Q: What does DFT-PBEsol give for interstitial Mg in gallium antimonide GaSb (charge +2) (remark: the host's gap nearly or wholly closes in this functional)?
A: The on-site force constant of Mg (in any direction) is 3.6 eV/Å².